Compound	Symmetry	System	Functional	Result
SnSi3Ge3C	Cm	-	DFT-PBEsol	D(E) averaged from about 0.4 eV below to about 0.4 eV above EF 0.193 states/eV per atom
NbSn2S6	P-3m1	In substitutional on Sn (In(Sn)), In doping level: 25%	LDA (VWN)	D(E) averaged from about 0.4 eV below to about 0.4 eV above EF 0.377 states/eV per atom
TiIrO4	Cmmm	neutral O vacancy defect (Vac(O)) (next to 1 Ir and 2 Ti), 24-atom host supercell	DFT-PBEsol	D(E) averaged from about 0.4 eV below to about 0.4 eV above EF 0.436 states/eV per atom
In2PAs	R-3m	-	DFT-PBE	D(E) averaged from about 0.4 eV below to about 0.4 eV above EF 0.488 states/eV per atom
CoIrNi2Si4	P2_1/m	-	WC	D(E) averaged from about 0.4 eV below to about 0.4 eV above EF 0.346 states/eV per atom
W3Mo2Si10	C2/m	-	DFT (r2SCAN)	D(E) averaged from about 0.4 eV below to about 0.4 eV above EF 0.098 states/eV per atom
Sn2S3Te	P3m1	-	rev-vdW-DF2	D(E) averaged from about 0.4 eV below to about 0.4 eV above EF 0.266 states/eV per atom
Co5Cu	P-62m	Ni substituting for Cu, 25% Ni	WC	D(E) averaged from about 0.4 eV below to about 0.4 eV above EF 0.878 states/eV per atom; spin polarization near the Fermi level -55.22 %; net spin magnetic moment per cell 32.42 μB; maximum atom-resolved spin moment 1.596 μB